First-principles data

[rev-vdW-DF2] Ir(111) with F at the transition state for inward diffusion, the most weakly bound atom of an adsorbed layer of 5.2 F atoms/nm² (3 per cell), with the others left on the surface, between its most stable site on the surface and that 2.15 to 4.3 Å deep (remark: the saddle leads to a state with a displaced host atom; the saddle leads to a state with another adatom moved): maximum displacement of a substrate atom due to all F atoms in the supercell = 0.86 Å, substrate deformation energy per supercell caused by all its F atoms = 3.99 eV
[rev-vdW-DF2] interstitial nitrogen just below the silicon-terminated (021) surface of ZrSi₂, axes c < a < b, the most weakly bound atom of an adsorbed layer of 9.8 N atoms/nm² (6 per cell), with the others left on the surface, most stable site up to 2.58 Å deep (remark: the layer reconstructs the surface, and other reconstructions may be lower; metastable, as a structure with one of the layer's atoms under the surface lies lower): maximum displacement of a substrate atom due to all N atoms in the supercell = 1.24 Å, substrate deformation energy per supercell caused by all its N atoms = 4.85 eV
[rev-vdW-DF2] the transition state for diffusion of O into the TiN(100) surface, 1.4 O atoms/nm², between its most stable site up to 2.15 Å deep and that 2.15 to 4.3 Å deep: largest host-lattice atomic displacement u_max = 0.63 Å, energy penalty for host lattice deformation = 3.04 eV
[rev-vdW-DF2] the transition state for diffusion of N into the stepped Ru(10-15) surface, 1.0 N atoms/nm², between its most stable site on the surface and that up to 2.15 Å deep: largest host-lattice atomic displacement u_max = 0.84 Å, energy penalty for host lattice deformation = 1.64 eV